Relaxed structures from a DFT study of Na on Ga's site at the threading edge (a-type) dislocation in GaN (P63mc)

They can include metastable forms and reference structures, such as a clean host or a free molecule. Learned potentials proposed many of the starting structures, and made any amorphous part.

The defect in the dipole's cell (Ga339N340Na, charge -2), relaxed in r2SCAN:
680
Lattice="27.1054 0 -0.0001 1.511 27.6512 -0.0001 0 0 10.3674" pbc="T T T"
Ga 4.125 4.734 0.001
Ga 7.87 4.747 0.002
Ga 19.523 7.011 0
Ga 22.72 7.037 -0.001
Ga 17.973 9.807 0.003
Ga 21.072 9.776 0.003
Ga 14.911 9.94 0.002
Ga 24.163 9.855 0.003
Ga 11.895 10.124 0.003
Ga 27.193 10.05 0.003
Ga 3.011 10.376 -0.001
Ga 8.968 10.411 -0.001
Ga 19.516 12.55 0.002
Ga 22.576 12.572 0.003
Ga 16.495 12.694 0.001
Ga 25.583 12.772 0.001
Ga 13.499 12.89 0.001
Ga 1.44 13.06 0.001
Ga 10.525 13.118 0.003
Ga 4.449 13.265 0.002
Ga 7.512 13.283 0.003
Ga 26.975 15.771 -0.001
Ga 12.076 15.857 0.002
Ga 2.891 15.973 0.003
Ga 9.043 16.01 0.004
Ga 5.965 16.053 0.004
Ga 19.644 18.108 0.001
Ga 16.721 18.419 0.002
Ga 13.693 18.598 -0.001
Ga 1.267 18.684 0.001
Ga 10.618 18.742 0.002
Ga 4.374 18.794 0.002
Ga 7.502 18.812 0.003
Ga 18.813 21.115 0.017
Ga 21.11 23.72 0.009
Ga 17.489 23.893 0.018
Ga 14.138 24.064 0.001
Ga 19.352 26.47 -0.001
Ga 22.733 26.501 0.003
Ga 15.947 26.651 0.009
N 17.976 9.813 1.948
N 21.077 9.78 1.947
N 14.904 9.947 1.949
N 24.171 9.861 1.947
N 11.875 10.135 1.948
N 27.211 10.059 1.946
N 3.036 10.377 1.928
N 8.94 10.413 1.928
N 5.987 10.647 1.905
N 19.524 12.558 1.938
N 22.573 12.581 1.937
N 16.498 12.695 1.942
N 25.58 12.779 1.941
N 13.501 12.899 1.946
N 1.435 13.067 1.939
N 10.527 13.126 1.942
N 4.436 13.29 1.933
N 7.523 13.309 1.934
N 21.039 15.286 1.918
N 18.039 15.416 1.929
N 24.02 15.478 1.93
N 15.064 15.656 1.941
N 26.974 15.781 1.94
N 12.076 15.866 1.944
N 2.885 15.987 1.941
N 9.05 16.023 1.943
N 5.965 16.064 1.943
N 19.581 18.076 1.908
N 22.483 18.143 1.904
N 16.65 18.383 1.934
N 25.37 18.496 1.932
N 13.66 18.603 1.941
N 1.288 18.691 1.941
N 10.606 18.748 1.945
N 4.381 18.797 1.946
N 7.502 18.815 1.947
N 18.477 20.975 1.854
N 23.483 21.176 1.921
N 15.435 21.283 1.943
N 26.596 21.339 1.942
N 12.283 21.44 1.947
N 2.685 21.482 1.949
N 21.395 23.776 1.89
N 17.269 23.964 1.889
N 19.528 1.533 1.962
N 16.198 1.584 1.963
N 22.885 1.604 1.961
N 26.267 1.741 1.962
N 12.806 1.761 1.963
N 2.568 1.917 1.965
N 9.417 1.929 1.967
N 5.995 2.091 1.973
N 17.885 4.279 1.959
N 21.169 4.268 1.96
N 14.589 4.369 1.962
N 24.485 4.35 1.96
N 0.739 4.504 1.964
N 11.239 4.539 1.965
N 4.171 4.712 1.973
N 7.817 4.727 1.974
N 19.525 7.01 1.955
N 22.736 7.034 1.955
N 16.324 7.071 1.956
N 13.121 7.207 1.958
N 25.96 7.152 1.956
N 2.095 7.366 1.955
N 9.89 7.41 1.956
N 5.211 7.796 1.955
N 6.779 7.805 1.956
N 5.895 21.549 1.952
N 9.098 21.534 1.951
N 24.663 23.921 1.954
N 14.063 24.063 1.956
N 27.992 24.089 1.953
N 4.208 24.227 1.956
N 10.78 24.212 1.956
N 7.5 24.27 1.957
N 19.366 26.432 1.969
N 22.782 26.525 1.966
N 15.905 26.678 1.965
N 26.175 26.659 1.959
N 2.458 26.823 1.96
N 12.538 26.821 1.96
N 5.834 26.972 1.964
N 9.174 26.972 1.964
Ga 19.863 19.954 2.477
Ga 22.104 19.991 2.474
Na 19.285 22.976 2.508
Ga 17.857 0.637 2.584
Ga 21.217 0.695 2.591
Ga 14.466 0.832 2.593
Ga 24.599 0.835 2.589
Ga 0.896 1.005 2.591
Ga 11.086 1.001 2.591
Ga 4.312 1.173 2.589
Ga 7.682 1.171 2.589
Ga 16.224 3.424 2.591
Ga 19.521 3.372 2.591
Ga 22.841 3.435 2.592
Ga 12.881 3.588 2.593
Ga 26.193 3.573 2.592
Ga 2.487 3.754 2.597
Ga 9.501 3.766 2.597
Ga 5.998 3.966 2.597
Ga 17.91 6.117 2.593
Ga 21.136 6.106 2.593
Ga 14.689 6.208 2.593
Ga 24.377 6.184 2.593
Ga 0.531 6.337 2.593
Ga 11.45 6.374 2.593
Ga 3.818 6.532 2.595
Ga 8.176 6.55 2.596
Ga 19.519 8.847 2.596
Ga 16.402 8.912 2.597
Ga 22.649 8.871 2.596
Ga 13.324 9.05 2.598
Ga 25.757 8.986 2.598
Ga 1.699 9.19 2.6
Ga 10.29 9.24 2.6
Ga 4.609 9.552 2.594
Ga 7.377 9.566 2.594
Ga 17.978 11.648 2.595
Ga 21.055 11.611 2.594
Ga 24.129 11.694 2.595
Ga 14.943 11.792 2.595
Ga 27.148 11.902 2.595
Ga 11.942 11.987 2.595
Ga 3.004 12.198 2.595
Ga 8.97 12.235 2.596
Ga 5.985 12.403 2.596
Ga 19.509 14.383 2.588
Ga 22.572 14.403 2.59
Ga 16.494 14.534 2.59
Ga 25.576 14.615 2.59
Ga 13.513 14.75 2.592
Ga 1.433 14.9 2.593
Ga 10.523 14.961 2.595
Ga 4.443 15.096 2.597
Ga 7.502 15.115 2.597
Ga 21.039 17.094 2.573
Ga 18.051 17.25 2.577
Ga 24.003 17.306 2.58
Ga 15.106 17.507 2.588
Ga 26.933 17.621 2.59
Ga 12.102 17.709 2.591
Ga 2.858 17.811 2.594
Ga 9.044 17.85 2.594
Ga 5.947 17.887 2.595
Ga 16.942 20.231 2.566
Ga 25.079 20.318 2.576
Ga 13.834 20.444 2.581
Ga 1.119 20.517 2.583
Ga 4.306 20.626 2.588
Ga 7.498 20.646 2.59
Ga 10.677 20.581 2.587
Ga 22.991 22.979 2.565
Ga 15.728 23.12 2.566
Ga 26.357 23.162 2.578
Ga 2.575 23.312 2.584
Ga 12.407 23.275 2.583
Ga 5.865 23.383 2.587
Ga 9.135 23.369 2.587
Ga 21.11 25.533 2.575
Ga 17.569 25.675 2.577
Ga 24.502 25.743 2.578
Ga 14.203 25.888 2.579
Ga 27.9 25.917 2.585
Ga 10.835 26.05 2.586
Ga 4.173 26.065 2.587
Ga 7.507 26.111 2.587
N 17.914 6.124 4.547
N 21.131 6.115 4.547
N 14.712 6.212 4.546
N 24.353 6.188 4.546
N 0.45 6.328 4.543
N 11.533 6.362 4.544
N 3.561 6.491 4.524
N 8.436 6.508 4.525
N 19.517 8.841 4.54
N 16.403 8.902 4.541
N 22.644 8.865 4.54
N 13.34 9.035 4.54
N 25.742 8.973 4.538
N 1.661 9.17 4.535
N 10.33 9.218 4.537
N 4.537 9.537 4.506
N 7.451 9.552 4.507
N 17.967 11.628 4.534
N 21.055 11.595 4.534
N 24.139 11.675 4.534
N 14.936 11.775 4.537
N 27.155 11.884 4.535
N 11.937 11.968 4.539
N 3.001 12.191 4.527
N 8.974 12.228 4.528
N 5.986 12.367 4.516
N 19.497 14.348 4.521
N 22.587 14.371 4.521
N 16.489 14.519 4.53
N 25.587 14.599 4.529
N 13.508 14.733 4.538
N 1.442 14.887 4.532
N 10.515 14.947 4.536
N 4.449 15.078 4.531
N 7.494 15.096 4.532
N 21.039 17.015 4.49
N 18.078 17.239 4.51
N 23.989 17.292 4.51
N 15.132 17.5 4.534
N 26.922 17.608 4.532
N 12.105 17.695 4.538
N 2.856 17.801 4.536
N 9.04 17.838 4.539
N 5.944 17.878 4.538
N 20.24 19.859 4.537
N 21.812 19.877 4.527
N 17.112 20.238 4.54
N 24.949 20.302 4.533
N 13.88 20.437 4.541
N 28.187 20.516 4.542
N 4.295 20.628 4.544
N 7.495 20.648 4.545
N 10.687 20.579 4.544
N 26.327 23.17 4.548
N 2.568 23.328 4.548
N 12.421 23.285 4.55
N 5.863 23.397 4.549
N 9.136 23.381 4.549
N 24.492 25.764 4.549
N 14.2 25.916 4.549
N 17.853 0.695 4.553
N 21.212 0.713 4.559
N 14.47 0.855 4.558
N 24.598 0.861 4.553
N 0.895 1.034 4.555
N 11.084 1.027 4.557
N 4.316 1.206 4.561
N 7.675 1.204 4.561
N 19.524 3.397 4.552
N 16.221 3.45 4.553
N 22.838 3.452 4.553
N 12.889 3.603 4.555
N 26.185 3.592 4.553
N 2.474 3.769 4.561
N 9.512 3.779 4.562
N 5.997 4.027 4.574
N 22.907 22.966 4.555
N 15.766 23.124 4.552
N 21.058 25.591 4.561
N 17.6 25.742 4.553
N 27.898 25.943 4.551
N 4.176 26.092 4.553
N 7.505 26.133 4.553
N 10.829 26.075 4.553
N 19.234 22.965 4.829
Ga 4.884 7.713 5.09
Ga 7.111 7.726 5.091
Ga 19.524 1.543 5.178
Ga 16.196 1.598 5.179
Ga 22.867 1.606 5.182
Ga 12.825 1.761 5.183
Ga 26.253 1.757 5.182
Ga 2.559 1.935 5.182
Ga 9.432 1.94 5.182
Ga 5.999 2.118 5.18
Ga 17.885 4.284 5.181
Ga 21.164 4.277 5.181
Ga 14.597 4.375 5.18
Ga 24.47 4.358 5.181
Ga 0.714 4.512 5.179
Ga 11.267 4.539 5.179
Ga 4.125 4.734 5.185
Ga 7.87 4.747 5.186
Ga 19.523 7.011 5.183
Ga 22.72 7.037 5.183
Ga 16.336 7.07 5.183
Ga 13.169 7.203 5.181
Ga 25.912 7.151 5.182
Ga 1.946 7.355 5.182
Ga 10.043 7.396 5.183
Ga 17.973 9.807 5.186
Ga 21.072 9.776 5.186
Ga 14.911 9.94 5.186
Ga 24.163 9.855 5.187
Ga 11.895 10.124 5.187
Ga 27.193 10.05 5.187
Ga 3.011 10.376 5.183
Ga 8.968 10.411 5.183
Ga 5.989 10.572 5.172
Ga 19.516 12.549 5.186
Ga 22.576 12.572 5.186
Ga 16.495 12.694 5.184
Ga 25.583 12.772 5.185
Ga 13.499 12.891 5.185
Ga 1.44 13.06 5.185
Ga 10.525 13.118 5.187
Ga 4.449 13.265 5.186
Ga 7.512 13.283 5.187
Ga 21.033 15.267 5.182
Ga 18.049 15.43 5.18
Ga 24.011 15.478 5.18
Ga 15.074 15.661 5.183
Ga 26.974 15.772 5.183
Ga 12.077 15.858 5.186
Ga 2.891 15.973 5.187
Ga 9.043 16.01 5.188
Ga 5.965 16.053 5.188
Ga 19.641 18.108 5.168
Ga 22.408 18.129 5.17
Ga 16.726 18.421 5.175
Ga 25.322 18.485 5.181
Ga 13.695 18.601 5.182
Ga 1.267 18.684 5.185
Ga 10.619 18.742 5.186
Ga 4.374 18.794 5.186
Ga 7.503 18.812 5.187
Ga 18.857 21.145 5.189
Ga 23.208 21.148 5.162
Ga 15.572 21.285 5.164
Ga 26.501 21.334 5.174
Ga 12.333 21.442 5.179
Ga 2.654 21.487 5.18
Ga 9.113 21.538 5.182
Ga 5.89 21.555 5.182
Ga 21.008 23.692 5.204
Ga 17.56 23.878 5.188
Ga 24.556 23.914 5.176
Ga 14.148 24.065 5.172
Ga 27.957 24.101 5.178
Ga 4.201 24.242 5.18
Ga 10.807 24.221 5.18
Ga 7.506 24.282 5.181
Ga 19.353 26.471 5.164
Ga 22.729 26.493 5.173
Ga 15.948 26.648 5.174
Ga 26.147 26.667 5.179
Ga 2.447 26.843 5.18
Ga 12.56 26.829 5.179
Ga 5.838 26.992 5.18
Ga 9.18 26.987 5.18
N 19.527 1.529 7.145
N 16.196 1.582 7.146
N 22.873 1.585 7.146
N 12.815 1.747 7.147
N 26.262 1.735 7.146
N 2.566 1.915 7.149
N 17.885 4.276 7.144
N 21.169 4.266 7.143
N 24.481 4.343 7.145
N 14.589 4.367 7.145
N 0.737 4.502 7.148
N 11.242 4.534 7.149
N 19.525 7.009 7.139
N 22.735 7.033 7.139
N 16.324 7.071 7.14
N 13.121 7.207 7.142
N 25.959 7.15 7.14
N 2.095 7.365 7.138
N 9.891 7.409 7.14
N 5.211 7.796 7.139
N 6.78 7.805 7.14
N 17.976 9.813 7.132
N 21.077 9.78 7.131
N 14.905 9.948 7.133
N 24.17 9.861 7.131
N 11.876 10.137 7.132
N 27.211 10.058 7.13
N 3.035 10.377 7.111
N 8.941 10.413 7.112
N 5.988 10.648 7.089
N 19.524 12.56 7.121
N 22.571 12.583 7.121
N 16.5 12.699 7.126
N 25.58 12.778 7.124
N 13.504 12.905 7.13
N 1.435 13.067 7.123
N 10.529 13.128 7.125
N 4.436 13.291 7.117
N 7.524 13.309 7.118
N 21.034 15.293 7.102
N 18.041 15.424 7.113
N 24.02 15.476 7.112
N 15.073 15.67 7.126
N 26.973 15.782 7.124
N 12.079 15.87 7.127
N 2.885 15.987 7.125
N 9.052 16.025 7.127
N 5.966 16.064 7.127
N 19.568 18.1 7.084
N 22.483 18.132 7.083
N 16.676 18.419 7.112
N 25.366 18.497 7.117
N 13.67 18.61 7.124
N 1.286 18.693 7.125
N 10.613 18.75 7.129
N 4.381 18.798 7.129
N 7.504 18.816 7.131
N 18.559 21.121 7.137
N 23.475 21.172 7.093
N 15.463 21.289 7.113
N 26.588 21.34 7.124
N 12.298 21.441 7.131
N 2.682 21.482 7.132
N 5.896 21.549 7.135
N 9.104 21.534 7.135
N 24.594 23.908 7.139
N 14.112 24.061 7.134
N 27.974 24.085 7.138
N 4.204 24.225 7.141
N 10.796 24.21 7.14
N 7.504 24.269 7.142
N 19.357 26.451 7.14
N 22.742 26.474 7.144
N 15.929 26.639 7.14
N 26.161 26.647 7.143
N 2.454 26.82 7.144
N 12.547 26.814 7.144
N 5.834 26.971 7.147
N 9.177 26.969 7.147
N 9.42 1.925 7.15
N 5.996 2.09 7.157
N 4.171 4.711 7.157
N 7.818 4.726 7.158
N 21.096 23.652 7.19
N 17.47 23.885 7.172
Ga 19.897 19.932 7.69
Ga 22.127 19.971 7.657
Ga 17.856 0.649 7.772
Ga 21.203 0.67 7.771
Ga 14.474 0.814 7.774
Ga 24.594 0.827 7.773
Ga 0.893 1.003 7.775
Ga 11.088 0.996 7.776
Ga 4.311 1.171 7.773
Ga 7.683 1.17 7.773
Ga 16.222 3.423 7.775
Ga 19.523 3.37 7.775
Ga 22.836 3.425 7.775
Ga 12.885 3.58 7.777
Ga 26.19 3.569 7.776
Ga 2.486 3.752 7.78
Ga 9.502 3.764 7.781
Ga 5.998 3.965 7.781
Ga 17.91 6.115 7.777
Ga 21.136 6.104 7.777
Ga 14.689 6.208 7.777
Ga 24.376 6.18 7.777
Ga 0.53 6.335 7.776
Ga 11.451 6.371 7.777
Ga 3.818 6.531 7.778
Ga 8.176 6.549 7.78
Ga 19.519 8.847 7.78
Ga 16.403 8.912 7.78
Ga 22.648 8.87 7.78
Ga 25.756 8.985 7.782
Ga 13.325 9.05 7.781
Ga 1.699 9.189 7.783
Ga 10.291 9.24 7.783
Ga 4.61 9.552 7.777
Ga 7.377 9.566 7.777
Ga 17.978 11.649 7.779
Ga 21.055 11.612 7.778
Ga 24.128 11.695 7.779
Ga 14.944 11.794 7.779
Ga 27.148 11.901 7.778
Ga 11.944 11.99 7.779
Ga 3.004 12.198 7.779
Ga 8.971 12.236 7.779
Ga 5.986 12.404 7.78
Ga 19.508 14.383 7.774
Ga 22.57 14.406 7.773
Ga 16.496 14.538 7.774
Ga 25.575 14.614 7.774
Ga 13.52 14.758 7.776
Ga 1.433 14.9 7.777
Ga 10.526 14.963 7.778
Ga 4.443 15.097 7.781
Ga 7.503 15.116 7.781
Ga 21.031 17.1 7.754
Ga 18.052 17.253 7.767
Ga 24.004 17.301 7.765
Ga 15.123 17.525 7.771
Ga 26.932 17.622 7.773
Ga 12.11 17.713 7.775
Ga 2.857 17.812 7.777
Ga 5.948 17.888 7.778
Ga 9.048 17.851 7.778
Ga 16.955 20.252 7.761
Ga 25.077 20.318 7.761
Ga 13.849 20.448 7.764
Ga 28.221 20.519 7.767
Ga 4.305 20.627 7.772
Ga 7.5 20.647 7.773
Ga 10.686 20.584 7.771
Ga 19.142 22.903 7.756
Ga 22.927 22.939 7.756
Ga 15.745 23.108 7.76
Ga 26.328 23.159 7.759
Ga 2.567 23.312 7.767
Ga 12.428 23.274 7.766
Ga 5.865 23.383 7.77
Ga 9.142 23.369 7.77
Ga 21.051 25.539 7.768
Ga 17.595 25.706 7.774
Ga 24.485 25.732 7.768
Ga 14.208 25.885 7.771
Ga 27.893 25.914 7.769
Ga 10.839 26.048 7.771
Ga 4.172 26.063 7.771
Ga 7.508 26.11 7.771
N 17.853 0.695 9.74
N 21.213 0.713 9.736
N 14.469 0.853 9.736
N 24.598 0.861 9.736
N 0.895 1.034 9.739
N 11.083 1.027 9.739
N 4.316 1.206 9.744
N 7.675 1.204 9.744
N 19.525 3.397 9.736
N 16.221 3.45 9.736
N 22.838 3.453 9.735
N 12.889 3.603 9.737
N 26.185 3.592 9.736
N 2.474 3.769 9.744
N 9.512 3.779 9.745
N 17.914 6.124 9.73
N 21.131 6.115 9.73
N 14.711 6.212 9.73
N 24.353 6.189 9.729
N 0.45 6.328 9.726
N 11.533 6.362 9.727
N 3.561 6.491 9.707
N 8.436 6.508 9.709
N 19.517 8.841 9.724
N 16.403 8.902 9.724
N 22.644 8.865 9.723
N 13.34 9.035 9.724
N 25.742 8.973 9.722
N 1.661 9.17 9.719
N 10.33 9.217 9.72
N 4.537 9.537 9.689
N 7.451 9.552 9.69
N 17.967 11.628 9.718
N 21.055 11.595 9.717
N 24.138 11.676 9.717
N 14.936 11.775 9.721
N 27.155 11.884 9.719
N 11.937 11.967 9.722
N 3.001 12.191 9.71
N 8.974 12.227 9.712
N 5.986 12.367 9.7
N 19.497 14.349 9.705
N 22.586 14.371 9.704
N 16.489 14.52 9.713
N 25.587 14.599 9.713
N 13.507 14.732 9.72
N 1.442 14.887 9.716
N 10.514 14.947 9.719
N 4.449 15.078 9.714
N 7.494 15.096 9.715
N 21.037 17.016 9.67
N 18.079 17.244 9.696
N 23.99 17.291 9.695
N 15.131 17.499 9.714
N 26.923 17.607 9.715
N 12.104 17.694 9.721
N 2.856 17.8 9.72
N 9.039 17.838 9.722
N 5.944 17.878 9.722
N 20.248 19.857 9.716
N 21.823 19.873 9.709
N 17.076 20.229 9.698
N 24.951 20.301 9.718
N 13.872 20.434 9.723
N 28.187 20.516 9.725
N 4.295 20.628 9.727
N 7.494 20.648 9.728
N 10.685 20.579 9.727
N 22.93 22.952 9.71
N 15.737 23.108 9.712
N 26.329 23.169 9.725
N 2.568 23.327 9.73
N 12.417 23.286 9.728
N 5.863 23.397 9.731
N 9.135 23.381 9.731
N 21.056 25.609 9.731
N 17.602 25.756 9.728
N 24.49 25.764 9.735
N 14.201 25.915 9.736
N 27.898 25.943 9.734
N 4.176 26.092 9.737
N 7.505 26.133 9.736
N 10.828 26.075 9.737
N 5.997 4.028 9.757
N 19.212 22.948 9.753
Ga 4.884 7.713 10.273
Ga 7.11 7.726 10.275
Ga 19.525 1.544 10.364
Ga 16.194 1.597 10.364
Ga 22.868 1.608 10.364
Ga 12.825 1.762 10.366
Ga 26.254 1.758 10.365
Ga 2.559 1.935 10.366
Ga 9.431 1.94 10.366
Ga 5.999 2.118 10.363
Ga 17.885 4.284 10.365
Ga 21.164 4.278 10.365
Ga 14.597 4.375 10.364
Ga 24.47 4.358 10.364
Ga 0.714 4.512 10.362
Ga 11.267 4.539 10.362
Ga 16.336 7.07 10.366
Ga 13.169 7.203 10.365
Ga 25.912 7.151 10.365
Ga 1.946 7.355 10.366
Ga 10.043 7.396 10.366
Ga 5.989 10.572 10.356
Ga 21.033 15.268 10.365
Ga 18.049 15.432 10.365
Ga 24.012 15.477 10.365
Ga 15.073 15.66 10.366
Ga 22.409 18.125 10.36
Ga 25.324 18.483 10.365
Ga 23.215 21.142 10.36
Ga 15.557 21.278 10.365
Ga 26.503 21.334 10.359
Ga 12.328 21.441 10.363
Ga 2.655 21.487 10.364
Ga 9.112 21.538 10.366
Ga 5.89 21.555 10.366
Ga 24.57 23.914 10.363
Ga 27.96 24.101 10.36
Ga 4.201 24.242 10.363
Ga 10.804 24.221 10.363
Ga 7.506 24.282 10.364
Ga 26.149 26.669 10.364
Ga 2.448 26.844 10.364
Ga 12.559 26.83 10.365
Ga 5.838 26.992 10.364
Ga 9.179 26.988 10.364
